Computed values

When the point defect Ti_Nb in Nb2FeBa3O9 [P-3m1] (1 in 6) is calculated with HISS, the net spin magnetic moment per cell is 13 Bohr magnetons and the highest spin moment of any atom is 3.889 Bohr magnetons.

We ran PBEsol on the point defect V_Sn⁰ in SnMnSr [P4/nmm] (24-atom cell) (remark: doubtful) and found that its net spin magnetic moment per cell is 0.000 Bohr magnetons.

We ran BEEF-vdW on the point defect Sr_Sn⁰ in Sn2Sr6O [P2_1/c] (36-atom cell) (remark: doubtful: the moment doesn't fit the electron count, so bands are partly filled on this k-mesh) and found that its net spin magnetic moment per cell is 3.5 Bohr magnetons and its highest spin moment of any atom is 0.225 Bohr magnetons.

We ran TM on the point defect C_i⁰ in InPt6Cr [P4/mmm] (32-atom cell) (remark: doubtful) and found that its net spin magnetic moment per cell is 10.4 Bohr magnetons.

We ran RS-DDH on the point defect V_Zn⁰ in Zn2SrF6 [C2/m] (36-atom cell) (remark: doubtful) and found that its net spin magnetic moment per cell is 2 Bohr magnetons.

We ran HSE06 on the point defect Sb_Pt in PtZnSr3O6 [R-3c] (1 in 4) and found that its net spin magnetic moment per cell is 1 Bohr magnetons and its highest spin moment of any atom is 0.308 Bohr magnetons.

When the point defect P_S (site 2 of 3) in Zn5S3Se2 [R3m] (11.1% P) is calculated with LDA (remark: doubtful), the net spin magnetic moment per cell is 0.000 Bohr magnetons and the highest spin moment of any atom is 0.000 Bohr magnetons.

We ran LDA on the point defect Ni_Cu in CrCuSr2O3S [P4/nmm] (25% Ni) (remark: doubtful: the moment doesn't fit the electron count, so bands are partly filled on this k-mesh) and found that its net spin magnetic moment per cell is 11.85 Bohr magnetons and its highest spin moment of any atom is 2.150 Bohr magnetons.

We ran PBEsol on the point defect P_O (site 2 of 3) in GeO2 [Ama2] (1 in 24) and found that its net spin magnetic moment per cell is 1 Bohr magnetons and its highest spin moment of any atom is 0.472 Bohr magnetons.

When the point defect H_i⁰ in AcLi2NaP2 [P-3m1] (54-atom cell) is calculated with rev-vdW-DF2 (remark: doubtful: the moment doesn't fit the electron count, so bands are partly filled on this k-mesh), the net spin magnetic moment per cell is 0.748 Bohr magnetons and the highest spin moment of any atom is 0.092 Bohr magnetons.

When the point defect P_O in CdRb2Se2O6 [R-3m] (1 in 24) is calculated with r²SCAN+D4, the net spin magnetic moment per cell is 1 Bohr magnetons and the highest spin moment of any atom is 0.432 Bohr magnetons.

We ran TASK on the point defect V_Cl⁰ (site 2 of 3) in HMnCl3 [P-1] (30-atom cell) (remark: not the ground state) and found that its net spin magnetic moment per cell is 29 Bohr magnetons and its highest spin moment of any atom is 4.630 Bohr magnetons.